B2GP-PLYP-D3(BJ)//ωB97X-D3(BJ) gives the gas-phase ion-pair formation e⁻ + Ta(iPr)Cl4 → Ta(iPr)Cl3⁺ (rearranged) + Cl⁻ + e⁻ (remark: not checked against measurements) a thermochemical threshold E$_{th}$(0 K) of 6.88 eV.
ωB97M-V//ωB97X-D3(BJ) gives the gas-phase dissociative electron attachment e⁻ + PH(iPr) → PH + iPr⁻ (remark: not checked against measurements) a thermochemical threshold E$_{th}$(0 K) of 2.98 eV.
PBE0-D3(BJ)//ωB97X-D3(BJ) gives the gas-phase dissociative ionization e⁻ + GeMe2(vinyl) → GeMe2 + C2H3⁺ + 2 e⁻ (remark: not checked against measurements; a structure keeps a stray imaginary mode) a thermochemical threshold E$_{th}$(0 K) of 11.22 eV.
PBE0-D3(BJ)//ωB97X-D3(BJ) predicts that the gas-phase dissociative electron attachment e⁻ + Se(OH)(OMe) → Se(OH)⁻ + OCH3 (remark: not checked against measurements) has a thermochemical threshold E$_{th}$(0 K) of 0.61 eV.
B2GP-PLYP-D3(BJ)//ωB97X-D3(BJ) predicts that the electron-attachment-induced cleavage of vapor-phase TaO$_{2}$(OH) into neutral TaO(OH) and the atomic oxygen anion (remark: not checked against measurements) has a thermochemical threshold E$_{th}$(0 K) of 5.43 eV.
ωB97M-V//ωB97X-D3(BJ) gives the gas-phase ion-pair formation e⁻ + AlCl2(OMe) → AlCl(OMe)⁺ + Cl⁻ + e⁻ (remark: not checked against measurements) a thermochemical threshold E$_{th}$(0 K) of 8.73 eV.
r2SCAN-D4//ωB97X-D3(BJ) gives Ta–S bond scission on electron attachment to gas-phase TaS giving Ta⁻ and neutral S (remark: not checked against measurements; includes a large, rough spin-orbit shift; a ground state's spin is unsure; an atom's spin-orbit lowering may be too small) a thermochemical threshold E$_{th}$(0 K) of 5.34 eV.
r2SCAN-D4//ωB97X-D3(BJ) predicts that the gas-phase dissociative ionization e⁻ + ZnMe(OiPr) → Zn(OiPr)⁺ + CH3 + 2 e⁻ (remark: not checked against measurements) has a thermochemical threshold E$_{th}$(0 K) of 11.09 eV.